We ran B3LYP-D4/C-PCM on the third intermediate in the aqueous cleavage of the Si-N bond of Si(NH2)F2-NH2 (a cluster model of silicon nitride) by water (helped by H3PO4) (3 further explicit waters, etchant at 1 mol/L, associative path; at this point: adduct) and found that its Si–N distance to the leaving group is 1.921 Å.

When the second transition state in the aqueous cleavage of the Si-N bond of SiF-NH at a corner of the cage Si4(NH)6, whose other corners bear H (a cluster model of silicon nitride) by H3PO4 (3 further explicit waters, etchant at 1 mol/L, associative path; at this point: Si-N breaks) is calculated with B3LYP-D4/C-PCM, the Si–N distance to the leaving group is 2.338 Å and the magnitude of the imaginary frequency ν‡ is 95 cm⁻¹.

When the second intermediate in the aqueous cleavage of the Si-N bond of SiF3-NHSiH3 (a cluster model of silicon nitride) by F⁻ (1 further explicit water, etchant at 1 mol/L, associative path; at this point: adduct) is calculated with B3LYP-D4/C-PCM, the Si–N distance to the leaving group is 2.013 Å, the Si–O distance to the incoming group is 1.734 Å and the ∠(new ligand–central atom–leaving group) is 89 degrees.

When the second transition state in the aqueous cleavage of the Si-N bond of SiF3-NH2 (a cluster model of silicon nitride) by acid hydrolysis with H3O⁺ (3 further explicit waters, etchant at 1 mol/L, associative path; at this point: H transfer) is calculated with B3LYP-D4/C-PCM, the Si–N distance to the leaving group is 1.762 Å and the magnitude of the imaginary frequency ν‡ is 831 cm⁻¹.